With DFT-r2SCAN, we obtain for AgMgCaSr (#216) (remark: metallic, and in good metals electrons carry most of the heat) a Pugh ratio (K/G) of 2.71, a P-wave velocity VP of 3.37 km/s, a transverse sound velocity of 1.67 km/s, an average sound velocity of 1.88 km/s, a Debye temperature (ΘD) of 179 K and a minimum lattice thermal conductivity of 0.38 W m⁻¹ K⁻¹.
With r2SCAN+U, we obtain for VPO4Cl (#15) a distance to the convex hull of 33 meV per atom and a density ρ of 3.13 g/cm^3.
Calculations on RhAuS2 (#166) with DFT-r2SCAN yield a valence-band hole effective mass within the ab plane of 1.7 m₀ and an effective hole mass along the crystallographic c axis of 0.47 m₀.
With r2SCAN+U shifted to the HSE06 gap, we obtain for MoAlSr4O8 (#65) a calculated absorption onset energy minus bandgap of 0.81 eV, an E_onset (direct absorption, α = 10/μm) of 3.35 eV, a linear absorption coefficient (direct transitions, 589 nm) of 0.038 per μm and an ideal solar cell efficiency for a 0.5 μm thick absorber with direct absorption only of 4.8 %.
Calculations on Fe2VB4 (#71) with DFT-r2SCAN yield an average Bader charge of V of 1.33 e, an average Bader charge of Fe of 0.53 e and an average Bader charge of B of -0.60 e.
Calculations on AuMgSb (#216) with DFT-HSE06 yield a calculated band-gap energy of 0.00 eV.
With DFT-r2SCAN, we obtain for Ag6SrGe2 (#123) a wavelength of the dip in reflectivity of 570 nm and a R_min at the reflectivity dip of 58 %.
With r2SCAN+U shifted to the HSE06 gap, we obtain for Ti6O11 (P-1) a long-wavelength refractive index of 2.66, an ion-clamped dielectric constant of 7.06, a n(589 nm) of 1.93, a birefringence Δn at long wavelengths of 0.472, a refractive-index anisotropy at 589 nm of 0.830 and an E_onset (direct absorption, α = 1/μm) of 0.95 eV.
With r2SCAN+rVV10 shifted to the HSE06 gap, we obtain for NbAgCs2Se4 (#70) a long-wavelength refractive index of 2.25, an ion-clamped dielectric constant of 5.08, a n(589 nm) of 2.44, a birefringence Δn at long wavelengths of 0.106, a refractive-index anisotropy at 589 nm of 0.135 and an Abbe number of 6.9.
Calculations on TaMn2Se4 (#2) with DFT-r2SCAN yield a volume per atom of 21.2 A^3/atom.
Calculations on Ti4AuAlN2 (P-6m2) with DFT-r2SCAN yield an orbital-resolved DOS at EF for Ti 3d (eV⁻¹ per Ti atom) of 0.82, an orbital-resolved DOS at EF for Au 5d (eV⁻¹ per Au atom) of 0.13, an orbital-resolved DOS at EF for Al 3p (eV⁻¹ per Al atom) of 0.13 and an orbital-resolved DOS at EF for N 2p (eV⁻¹ per N atom) of 0.036.
When MgTe (phase not stated) is measured, the band gap is 3.49 eV. With DFT-HSE06, we obtain for MgTe (#176) a calculated band-gap energy of 3.49 eV.